compound & symmetry & functional & remark & energy of mixing from HfVGe and HfVSi in the I4/mmm structure [meV/atom] \\
\hline
V2Hf2SiGe & Cmcm & SOGGA & doubtful: it includes the strain energy of another functional's geometry & 0.788 \\